First-principles data

- Nb2Hf3CN4 [#166]: PBEsol lattice parameter a 3.158 Å, c lattice constant 38.77 Å, density ρ 11.74 g/cm^3, average nearest-neighbor distance ⟨dNN⟩ 2.221 Å, smallest first-neighbour distance of nitrogen 2.228 Å, longest N bond length in the first coordination shell 2.269 Å